{"compound": "Cu3HgTe4", "space_group": "P-43m, #215", "method": "r2SCAN", "enthalpy of formation [eV/atom]": 0.00}
{"compound": "RuSn8", "space_group": "P-62m, #189", "method": "r2SCAN+rVV10", "enthalpy of formation [eV/atom]": 0.04}
{"compound": "FeCo3Pd4Ni6", "space_group": "Pm, #6", "method": "PBEsol", "enthalpy of formation [eV/atom]": 0.08}
{"compound": "BaSrZr2O6", "space_group": "Amm2, #38", "method": "LDA", "remark": "doubtful: it includes the strain energy of another functional's geometry", "enthalpy of formation [eV/atom]": -3.66}
{"compound": "Cs2PtBi2", "space_group": "Cmcm, #63", "method": "revTPSS", "remark": "doubtful: it includes the strain energy of another functional's geometry", "enthalpy of formation [eV/atom]": -0.34}
{"compound": "Ag2Cu4Al", "space_group": "Imm2, #44", "method": "SOGGA", "enthalpy of formation [eV/atom]": -0.01}
{"compound": "Ag12CuIn3", "space_group": "P4/mmm, #123", "method": "N12", "remark": "doubtful: it includes the strain energy of another functional's geometry", "enthalpy of formation [eV/atom]": -0.03}
{"compound": "LiNi2As2", "space_group": "I4/mmm, #139", "method": "rSCAN", "remark": "doubtful: it includes the strain energy of another functional's geometry", "enthalpy of formation [eV/atom]": -0.42}